First-principles data

| Formula | Space group | System | Theory | Remark | Result |
|---|---|---|---|---|---|
| moskvinite-(Y) (KNa2YSi6O15) | - | point defect F_O, site 16j at 0.19 0.09 0.08 | r2SCAN with HSE06 band edges | - | transition level above valence band (+1/-1) 5.26 eV; transition level below conduction band (+1/-1) 1.45 eV |
| HfZrO4 | #7 | (Al_Zr–Al_Zr) defect complex, an ordered alloy | PBE0 | the host may rearrange around Al_Zr–Al_Zr(0) | transition level above valence band (0/-2) 2.03 eV |
| ZnSnAsP | #24 | point defect H_i | r2SCAN with HSE06 band edges | - | transition level above valence band (+1/-1) 0.98 eV; transition level below conduction band (+1/-1) 0.16 eV |
| RuGa3 | P42/mnm | Si on Ga's site, site 8j at 0.35 0.35 0.27 | HSE | further charges may be stable | transition level above valence band (+1/0) 0.80 eV; transition level below conduction band (+1/0) 0.00 eV |
| TiNb2O7 | Cm | O vacancy, site 2a at 0.54 0 0.55 | HSE | further charges may be stable; By its imaginary polar vibration the perfect crystal would distort at 0 K, and these numbers are for the undistorted form | transition level above valence band (+2/+1) 3.54 eV; transition level below conduction band (+2/+1) 0.00 eV |
| BaHfN2 | #129 | point defect V_Ba | HSE | further charges may be stable | transition level above valence band (-1/-2) 0.42 eV; transition level below conduction band (-1/-2) 1.87 eV |
| zinc-blende GaAs | F-43m | S on As's site next to S on As's site | r²SCAN | the host may rearrange around S_As–S_As(0) | transition level above valence band (+2/0) 0.92 eV |
| AgAl3As2Se2 | #115 | point defect Sr_Ag | r2SCAN with HSE06 band edges | - | transition level above valence band (+1/0) 2.03 eV; transition level below conduction band (+1/0) 0.03 eV |
| Sr2ScGaS5 | #36 | point defect H_i | HSE | - | transition level above valence band (+1/-1) 2.31 eV; transition level below conduction band (+1/-1) 0.62 eV |
| ScNbO4 | Pnc2 | Sc vacancy | r2SCAN with HSE06 band edges | - | transition level above valence band (+2/0) 1.27 eV; transition level below conduction band (+2/0) 3.65 eV |
| β-K2CO3 | - | point defect V_O, site 8f at 0.17 0.4 0.69 | r2SCAN with HSE06 band edges | further charges may be stable | transition level above valence band (+2/+1) 0.99 eV; transition level below conduction band (+2/+1) 4.80 eV; transition level above valence band (+1/0) 2.28 eV; transition level below conduction band (+1/0) 3.51 eV |
| Sr7Zr(BO3)6 | #148 | point defect Be_B | r2SCAN with HSE06 band edges | - | transition level above valence band (+1/0) 0.65 eV; transition level below conduction band (+1/0) 5.22 eV; transition level above valence band (0/-1) 1.50 eV; transition level below conduction band (0/-1) 4.36 eV |